Computed values

Task: estimate the rev-vdW-DF2 result for single Ru adatom on a free-standing pristine 1H-TaS2 monolayer (at the energy maximum along the penetration reaction coordinate).
Answer: distance from the sheet's mid-plane 0.49 Å, Bader charge on the Ru atom 0.08 e, Hirshfeld moment on Ru 0.00 μB, total magnetization 0 μB, minimum Ru–S distance 2.27 Å and minimum Ru–Ta distance 2.38 Å